Crystal & Symmetry & System & Theory & Remark & Result \\
\hline
WGa4 & Immm & - & PET-OMat-S (machine-learned potential) & - & shear modulus (VRH average) 39.84 GPa; aggregate Young's modulus Y (VRH) 106.5 GPa \\
Ga4TeSeS2 & - & sheet, +4% biaxial strain in its plane & PBEsol & - & hole effective mass (harmonic mean over directions) 1.493 mₑ; strain energy 24.48 meV/atom; average in-plane stress (tensile positive) 3.052 N/m \\
LiNbN$_2$ & R$\bar{3}$m, #166 & - & PBE0@PBE & - & computed minimum vertical band gap 3.235 eV \\
ScInGa$_2$O$_6$ & R3, #146 & (0001) biaxial strain, ε = -1.5% & MACE-MPA-0 (machine-learned potential) & - & cell volume per atom 11.1 Å^3/atom \\
Ti$_2$Pt$_2$S$_7$Se & Cm, #8 & - & PBE & - & ⟨d⟩ from the Ti site to its 6 NNs 2.474 Å \\
GaAlN$_2$ & Cm, #8 & - & vdW-DF-cx & doubtful: it includes the strain energy of another functional's geometry & ΔE$_f$ -1.08 eV atom⁻¹ \\
W$_2$MoO$_9$ & Cmmm, #65 & - & revPBE & doubtful: it includes the strain energy of another functional's geometry & ΔE$_f$ -1.88 eV atom⁻¹ \\
Hf$_2$CN & R$\bar{3}$m, #166 & uniaxial strain ε = -0.5% along [100] & PBE & - & computed bandgap energy 0.00 eV \\
PbGeSe$_3$ & P3m1, #156 & (0001) biaxial strain, ε = -1.5% & r2SCAN+rVV10 & doubtful: it relaxed to a cell whose proportions differ from the given one's by over 8% & computed bandgap energy 0.00 eV \\
SiGe & P3m1, #156 & - & PBEsol & - & minimum optical phonon frequency ω$_{min}$ at the Γ point (imaginary modes negative) 62.15 cm-1 \\
Ni3Cu2Al5 & P4/mmm & +1.5% uniaxial strain along [110] & WC & doubtful: the k-mesh, or the interpolation on it, may be too coarse & DOS within ~0.2 eV of E$_F$ 0.273 states/eV per atom \\
W$_2$TaN$_3$ & Immm, #71 & - & PBEsol & - & cell volume per atom 10.2 Å^3/atom \\